Computed values

According to scalar-relativistic r2SCAN, a free pair of neutral hydrogen and arsenic atoms (most stable electronic state found, E = 0 for the dissociated atoms) (remark: not checked against measurements) has an interaction energy at a separation of 0.25 Å of 430.7 eV, an interaction energy at a separation of 0.3 Å of 280.8 eV, an interaction energy at a separation of 0.35 Å of 192.8 eV, an interaction energy at a separation of 0.4 Å of 138.2 eV, an interaction energy at a separation of 0.45 Å of 102.4 eV and an interaction energy at a separation of 0.5 Å of 77.50 eV.
According to scalar-relativistic r2SCAN, a free pair of neutral helium and aluminum atoms (most stable electronic state found, E = 0 for the dissociated atoms) (remark: not checked against measurements) has an interaction energy at a separation of 2 Å of 0.476 eV, an interaction energy at a separation of 2.2 Å of 0.291 eV, an interaction energy at a separation of 2.4 Å of 0.173 eV, an interaction energy at a separation of 2.6 Å of 0.100 eV and an interaction energy at a separation of 2.8 Å of 0.057 eV.
At the scalar-relativistic ωB97M-V level, an isolated pair of neutral Sc and I atoms (lowest electronic state found, relative to the separate atoms) (remark: not checked against measurements) shows an interaction energy at a separation of 2 Å of 0.973 eV, an interaction energy at a separation of 2.2 Å of -1.744 eV and an interaction energy at a separation of 2.4 Å of -2.843 eV.
According to scalar-relativistic Hartree-Fock, an isolated pair of neutral V and Zr atoms (lowest electronic state found, relative to the separate atoms) (remark: not checked against measurements) has an interaction energy at a separation of 0.25 Å of 9571.1 eV, an interaction energy at a separation of 0.3 Å of 6355.7 eV, an interaction energy at a separation of 0.35 Å of 4286.2 eV, an interaction energy at a separation of 0.4 Å of 2955.8 eV, an interaction energy at a separation of 0.45 Å of 2121.2 eV and an interaction energy at a separation of 0.5 Å of 1562.6 eV.